First-principles data

Formula & Space group & Theory & Mean electron effective mass [electron masses] \\
\hline
rhombohedral Hf2Zr2GeO10 & R-3m, no. 166 & DFT-PBEsol & 2.55 \\